Simulation summary

[DFT-r2SCAN] Zn5Pd6Mg (space group Cmmm): reflectance (450 nm) = 48 %, reflectance (550 nm) = 57 %, reflectance (633 nm) = 63 %, reflectance (650 nm) = 65 %
[DFT-r2SCAN] Zn5Au4Rh (space group P4/mmm): reflectance (450 nm) = 64 %, reflectance (550 nm) = 67 %, reflectance (633 nm) = 77 %, reflectance (650 nm) = 79 %
[DFT-r2SCAN] Pt6PdLi (space group Fm-3m): reflectance (450 nm) = 70 %, reflectance (550 nm) = 77 %, reflectance (633 nm) = 78 %, reflectance (650 nm) = 78 %
[r²SCAN+rVV10] ZnAg2GeTe4 (space group I-42m): reflectance (450 nm) = 33 %, reflectance (550 nm) = 28 %, reflectance (633 nm) = 29 %, reflectance (650 nm) = 29 %
[DFT-r2SCAN] La8PdAl2 (space group C2/m): reflectance (450 nm) = 64 %, reflectance (550 nm) = 65 %, reflectance (633 nm) = 64 %, reflectance (650 nm) = 64 %
[DFT-r2SCAN] Ga2Cu7Ca3 (space group R-3m): reflectance (450 nm) = 57 %, reflectance (550 nm) = 69 %, reflectance (633 nm) = 71 %, reflectance (650 nm) = 72 %
[DFT-r2SCAN] ZnPt4Sr2Ge3 (space group P-4m2): reflectance (450 nm) = 49 %, reflectance (550 nm) = 53 %, reflectance (633 nm) = 59 %, reflectance (650 nm) = 60 %
[DFT-r2SCAN] AlAu2BaGe (space group P4/nmm): reflectance (450 nm) = 50 %, reflectance (550 nm) = 55 %, reflectance (633 nm) = 53 %, reflectance (650 nm) = 52 %
[DFT-r2SCAN] Zr2NiSi (space group Amm2): reflectance (450 nm) = 44 %, reflectance (550 nm) = 51 %, reflectance (633 nm) = 58 %, reflectance (650 nm) = 58 %
[DFT-r2SCAN] HT-PtTiGe: reflectance (450 nm) = 49 %, reflectance (550 nm) = 51 %, reflectance (633 nm) = 53 %, reflectance (650 nm) = 53 %
[DFT-r2SCAN] Zn4Ag4La3 (space group Immm): reflectance (450 nm) = 58 %, reflectance (550 nm) = 64 %, reflectance (633 nm) = 66 %, reflectance (650 nm) = 67 %
[DFT-r2SCAN] CaMgIrSn (space group Cmc21): reflectance (450 nm) = 42 %, reflectance (550 nm) = 44 %, reflectance (633 nm) = 52 %, reflectance (650 nm) = 54 %